First-principles data

Formula	Symmetry	Theory	Remark	Result
hexagonal Sc$_3$IrAl$_3$Si$_2$	P-62m, no. 189	DFT-r2SCAN	-	density of states at the Fermi level 0.28 per eV per atom
triclinic Ag$_3$In(IO$_3$)$_6$	P-1, no. 2	r2SCAN shifted to the HSE06 gap	-	threshold energy for direct absorption of 1 per micrometer 3.91 eV; calculated absorption onset relative to the band gap 0.21 eV; threshold energy for direct absorption of 10 per micrometer 4.41 eV; 589 nm absorption coefficient due to k-conserving transitions 0.00 per μm; ideal solar cell efficiency η (thickness L = 0.5 μm, direct absorption) 0.2 %
PtAu(SO4)2	C2/m	DFT-HSE06	-	calculated lowest direct bandgap 1.91 eV
cubic YbPdH$_3$	Pm-3m, no. 221	DFT-r2SCAN	metallic, and in good metals electrons carry most of the heat	Wiedemann–Franz estimate of κ$_e$ at room temperature 86 W/(m K); K/G 2.48; compressional wave velocity 4.20 km s⁻¹; speed of sound (transverse waves) 2.15 km s⁻¹; Debye sound velocity v$_D$ 2.41 km s⁻¹; θ$_D$ 333 K; minimum lattice contribution to the thermal conductivity 1.0 W/(m K)
Cs2YCuBr6	Fm-3m	r2SCAN+rVV10	-	electron effective mass m$_n$* (density of states) 1.0 mₑ; effective DOS N$_c$ (T = 300 K) 2.6e+19 cm⁻³; energy distance from the lowest conduction band to the next 0.12 eV; effective mass of a hole (m*$_h$) 1.9 mₑ; valence-band density-of-states effective mass 11 mₑ; N$_v$ at room temperature 9.5e+20 cm⁻³
tetragonal ScCu$_4$Si$_2$	P4$_2$/mnm, no. 136	DFT-r2SCAN	-	450 nm reflectance 43 %; 550 nm reflectance 50 %; 633 nm reflectance 49 %; 650 nm reflectance 50 %
brannerite-type manganese metavanadate	C2/m, no. 12	r2SCAN+U shifted to the HSE06 gap	-	calculated absorption onset relative to the band gap 0.17 eV; threshold energy for direct absorption of 10 per micrometer 2.87 eV; 589 nm absorption coefficient due to k-conserving transitions 0.00 per μm; ideal solar cell efficiency η (thickness L = 0.5 μm, direct absorption) 13.8 %
monoclinic CuAuSn$_6$	C2/m, no. 12	DFT-r2SCAN	-	plasma frequency 3.81 eV; root mean square (RMS) electron velocity on the Fermi surface 5.68 ×10⁵ m/s; ρ$_{0λ}$ product 20.7 ×10⁻¹⁶ Ω m²; lowest Drude plasma frequency 3.60 eV; ħω_p (max) 3.98 eV; figure of merit ρλ along the optimal transport axis 18.8 ×10⁻¹⁶ Ω m²